Calculated properties

1. K2NiO2 (No. 139), neutral potassium vacancy (VK), under -1% of biaxial strain in the (001) plane, 25-atom cell: PBEsol mean outward displacement of first-shell atoms from the defect site 0.224 Å, maximum atomic displacement in the host lattice 0.241 Å
2. GeSi5N8 (No. 6), neutral silicon vacancy (VSi) (site 3 of 5), 28-atom cell: PBE mean outward displacement of first-shell atoms from the defect site 0.138 Å, maximum atomic displacement in the host lattice 0.182 Å
3. rhombohedral LaGaO3 (No. 167), neutral lanthanum vacancy (VLa), 30-atom cell: PBEsol mean outward displacement of first-shell atoms from the defect site 0.196 Å, maximum atomic displacement in the host lattice 0.196 Å
4. In2AlP2As (No. 44), neutral aluminum vacancy (VAl), 30-atom cell: r²SCAN mean outward displacement of first-shell atoms from the defect site -0.156 Å, maximum atomic displacement in the host lattice 0.190 Å
5. HfZrCN (No. 160), neutral hafnium vacancy (VHf), 28-atom cell: r²SCAN mean outward displacement of first-shell atoms from the defect site 0.145 Å, maximum atomic displacement in the host lattice 0.165 Å
6. zircon-type CaCrO4, neutral chromium on the calcium site (CrCa), 36-atom cell: PBE mean outward displacement of first-shell atoms from the defect site -0.022 Å, maximum atomic displacement in the host lattice 0.378 Å
7. MgZn2O3 (Cm), neutral Zn vacancy (site 2 of 4), 36-atom cell: PBE mean outward displacement of first-shell atoms from the defect site 0.238 Å, maximum atomic displacement in the host lattice 0.277 Å
8. YSc2InN4 (No. 160), neutral scandium vacancy (VSc) (site 1 of 2), 32-atom cell: PBEsol mean outward displacement of first-shell atoms from the defect site 0.150 Å, maximum atomic displacement in the host lattice 0.152 Å
9. Zn2Sn3O8 (No. 186), neutral oxygen vacancy (VO) (next to 3 Sn), 26-atom cell: PBEsol mean outward displacement of first-shell atoms from the defect site -0.048 Å, maximum atomic displacement in the host lattice 0.075 Å
10. HfZr5N6 (No. 12), neutral zirconium vacancy (VZr) (site 2 of 3), 24-atom cell: PBEsol mean outward displacement of first-shell atoms from the defect site 0.087 Å, maximum atomic displacement in the host lattice 0.090 Å
11. TaW2MoN4 (P3m1), neutral Mo vacancy, 32-atom cell: PBEsol mean outward displacement of first-shell atoms from the defect site 0.053 Å, maximum atomic displacement in the host lattice 0.182 Å
12. Ni2In3 (No. 164), neutral indium vacancy (VIn) (6-fold site), 30-atom cell: PBEsol mean outward displacement of first-shell atoms from the defect site 0.064 Å, maximum atomic displacement in the host lattice 0.218 Å
13. In2NP (No. 160), neutral nitrogen vacancy (VN), 28-atom cell: PBE mean outward displacement of first-shell atoms from the defect site 0.067 Å, maximum atomic displacement in the host lattice 0.611 Å
14. WMo3Te8 (Imm2), neutral W-on-Mo antisite (site 1 of 2), 24-atom cell: rev-vdW-DF2 mean outward displacement of first-shell atoms from the defect site 0.003 Å, maximum atomic displacement in the host lattice 0.006 Å
15. CdHgTe2 (No. 160), neutral cadmium on the mercury site (CdHg), 28-atom cell: PBE mean outward displacement of first-shell atoms from the defect site -0.011 Å, maximum atomic displacement in the host lattice 0.012 Å
16. Ga2AlSb3 (No. 156), neutral antimony vacancy (VSb) (next to 3 Al and 1 Ga), 24-atom cell: r²SCAN mean outward displacement of first-shell atoms from the defect site -0.157 Å, maximum atomic displacement in the host lattice 0.751 Å
17. PbCdBr4 (No. 10), neutral lead vacancy (VPb), 24-atom cell: rev-vdW-DF2 mean outward displacement of first-shell atoms from the defect site -0.043 Å, maximum atomic displacement in the host lattice 0.210 Å
18. IrCo3GeSi3 (No. 146), neutral silicon on the iridium site (SiIr), 32-atom cell: PBE mean outward displacement of first-shell atoms from the defect site -0.061 Å, maximum atomic displacement in the host lattice 0.322 Å
19. MgZnSiO4 (No. 74), neutral silicon on the magnesium site (SiMg), 28-atom cell: r²SCAN mean outward displacement of first-shell atoms from the defect site 0.014 Å, maximum atomic displacement in the host lattice 0.407 Å
20. Mg2SiGeO6 (No. 8), neutral magnesium vacancy (VMg) (6-fold site), 30-atom cell: PBE mean outward displacement of first-shell atoms from the defect site 0.017 Å, maximum atomic displacement in the host lattice 0.204 Å
21. CdHg5Te6 (P31m), neutral Hg-on-Te antisite (site 2 of 3), 36-atom cell: PBEsol mean outward displacement of first-shell atoms from the defect site 0.060 Å, maximum atomic displacement in the host lattice 0.283 Å
22. Ge9Si (No. 8), neutral silicon on the germanium site (SiGe) (site 2 of 9), 30-atom cell: LDA mean outward displacement of first-shell atoms from the defect site -0.037 Å, maximum atomic displacement in the host lattice 0.039 Å
23. CuZnS2 (No. 115), neutral zinc vacancy (VZn), 32-atom cell: r²SCAN mean outward displacement of first-shell atoms from the defect site -0.057 Å, maximum atomic displacement in the host lattice 0.087 Å
24. RuCo3Si4 (R3), neutral Co vacancy, 32-atom cell: PBEsol mean outward displacement of first-shell atoms from the defect site -0.032 Å, maximum atomic displacement in the host lattice 0.115 Å